Simulation summary

| Crystal | Space group | Method | Result |
|---|---|---|---|
| Rb$_3$HgF$_5$ | P6$_3$/mcm | DFT-HSE06 | calculated direct gap E$_g$^dir 3.74 eV |
| Ni$_9$O$_8$(O$_2$) | P$\bar{3}$m1 | r²SCAN+U | net magnetization 0.00 μB/atom |